First-principles data

B2 Co1 La1 Ni1 (I-4m2) / r2SCAN meta-GGA / elastic shear modulus: 82 GPa / Young modulus: 205 GPa
Cr2SiO6 (P42/mnm) / r2SCAN meta-GGA / elastic shear modulus: 148 GPa / Young modulus: 376 GPa
Ag2MgO2 (P41212) / HSE06 hybrid DFT / cell volume per atom: 14 Å³/atom
Al1 Os2 Ti1 (Fm-3m) / r2SCAN meta-GGA / theoretical density: 13.42 g/cc / E_hull (compound itself excluded from the hull): -22 meV per atom / atomization energy per atom: 6.79 eV atom⁻¹ / DOS(EF): 0.62 per eV per atom